Simulation summary

Within ωB97M-V//ωB97X-D3(BJ), the gas-phase dissociative ionization e⁻ + RuCp(CO)2 → Ru(CO)2⁺ + Cp + 2 e⁻ (remark: not checked against measurements) is found to have a 0 K thermochemical limit for the reaction of 11.37 eV.
Within ωB97M-V//ωB97X-D3(BJ), the LaBr2⁻ + NH2 channel of dissociative attachment to LaBr2(NH2) in the gas phase (remark: not checked against measurements) is found to have a 0 K thermochemical limit for the reaction of 2.94 eV.
the gas-phase ion-pair formation e⁻ + Ru(CO)2(CNMe) → Ru(CO)(CNMe)⁻ + CO⁺ + e⁻ (CNMe: methyl isocyanide) was studied in r2SCAN-D4//ωB97X-D3(BJ) (remark: not checked against measurements), where its 0 K thermochemical limit for the reaction equals 14.72 eV.
Within r2SCAN-D4//ωB97X-D3(BJ), the gas-phase ion-pair formation e⁻ + SiH(OEt)3 → SiH(OEt)2⁺ + OEt⁻ + e⁻ (remark: not checked against measurements) is found to have a 0 K thermochemical limit for the reaction of 9.64 eV.
the electron-impact fragmentation of SiHCl2I gas into the cation SiCl2I⁺ and the atomic anion H⁻ was studied in B2GP-PLYP-D3(BJ)//ωB97X-D3(BJ) (remark: not checked against measurements), where its 0 K thermochemical limit for the reaction equals 10.71 eV.
Within r2SCAN-D4//ωB97X-D3(BJ), the electron-impact fragmentation of GaH2I gas into the cation GaHI⁺ and the atomic anion H⁻ (remark: not checked against measurements) is found to have a 0 K thermochemical limit for the reaction of 9.76 eV.
Within ωB97M-V//ωB97X-D3(BJ), the gas-phase ion-pair formation e⁻ + SiH3Ph → SiH2Ph⁺ + H⁻ + e⁻ (remark: not checked against measurements) is found to have a 0 K thermochemical limit for the reaction of 9.77 eV.
Within B2GP-PLYP-D3(BJ)//ωB97X-D3(BJ), the gas-phase dissociative electron attachment e⁻ + Zr(NH2)3(NMe2) → Zr(NH2)2(NMe2) + NH2⁻ (remark: not checked against measurements) is found to have a 0 K thermochemical limit for the reaction of 3.59 eV.
the gas-phase dissociative electron attachment e⁻ + ZrMeCl2 → ZrMeCl⁻ + Cl was studied in PBE0-D3(BJ)//ωB97X-D3(BJ) (remark: not checked against measurements), where its 0 K thermochemical limit for the reaction equals 4.42 eV.
the gas-phase dissociative electron attachment e⁻ + Ti(O)H → TiH + O⁻ was studied in CCSD(T)//ωB97X-D3(BJ) (remark: not checked against measurements; some of this molecule's thresholds have a large triples correction), where its 0 K thermochemical limit for the reaction equals 5.86 eV.
Within ωB97M-V//ωB97X-D3(BJ), the gas-phase ion-pair formation e⁻ + HfCl2(NEtMe) → HfCl(NEtMe)⁺ (rearranged) + Cl⁻ + e⁻ (remark: not checked against measurements) is found to have a 0 K thermochemical limit for the reaction of 7.79 eV.
the gas-phase dissociative electron attachment e⁻ + IrCp(CO)(N2) → IrCp(CO)⁻ + N2 was studied in PBE0-D3(BJ)//ωB97X-D3(BJ) (remark: not checked against measurements), where its 0 K thermochemical limit for the reaction equals -0.06 eV.